Calculated properties

Task: estimate the HSE06 hybrid DFT result for RbBF4 in F-43m.
Answer: computed min. direct gap 9.50 eV

Q: What does HSE06 hybrid DFT give for InAlF4 in C2/c?
A: The computed min. direct gap is 3.55 eV.

Task: estimate the HSE06 hybrid DFT result for Ba1 K2 Na2 Sb2 in P-6m2.
Answer: computed min. direct gap 1.29 eV

Q: What does r2SCAN+rVV10 give for As4 Si1 Sr4 in I-42m (no spin)?
A: The computed min. direct gap is 1.06 eV.